DFT results

We ran r2SCAN+U on trigonal TlNiOs2O8 (No. 147) and found that its formation energy is -1.06 eV/atom.

We ran r²SCAN on CaGa2Ge (Pnma) and found that its formation energy is -0.39 eV/atom.

When triclinic C14H12MnNO3 (No. 2) is calculated with r2SCAN+rVV10, the formation energy is -0.20 eV/atom.

When trigonal Ba3MnFe2O8 (No. 164) is calculated with r2SCAN+U, the formation energy is -2.35 eV/atom.

When La2Ta2O7F2 (C2/m) is calculated with r²SCAN, the formation energy is -3.66 eV/atom.

We ran r²SCAN on tetragonal Sr2RhIr3Ge4 (No. 115) and found that its formation energy is -0.69 eV/atom.

We ran r²SCAN on tetragonal CaMg3GeN4 (No. 88) and found that its formation energy is -0.90 eV/atom.

We ran r²SCAN on MgNi2-type ZrFe2 and found that its formation energy is -0.20 eV/atom. When ZrFe2 (Fd-3m) is measured, the formation enthalpy is -75 kJ/mol.